Simulation summary

Gd2CuO4 [#64], point defect Gd_Cu (q = 0), relative to the pure elements, supercell of 28 atoms by PBEsol => E_form -4.54 eV
ordered Sr0.125Ca0.875 [#225], point defect K_Sr, on 1 of 4 sublattice sites by MACE-MPA-0 (machine-learned potential) => substitution energy E_sub 0.56 eV
Ti2AlN [#160], point defect Va_Ti (q = 0) (site 2 of 2), 28-site supercell by MS-B86bl => DOS within ~0.4 eV of EF 0.440 states/eV per atom
VAu6Ag [#123], point defect Au_V (q = 0), 32-site supercell by r²SCAN => DOS within ~0.4 eV of EF 0.472 states/eV per atom, spin polarization near EF 7.57 %, cell spin magnetic moment 3.39 μ_B, maximum local spin moment 2.718 μ_B